[DFT (r2SCAN)] Ba2SrBr5Cl (Cm): theoretical band gap = 5.1 eV
[PBE0] AlSc2N3 (I4/mmm), at 4.5 GPa: theoretical band gap = 2.0 eV
[vdW-DF-cx] AlN (F-43m): theoretical band gap = 3.3 eV [experiment: band gap 5.34 eV (zincblende)]
[DFT (PBEsol)] BeGePAs (I2_12_12_1): theoretical band gap = 0.6 eV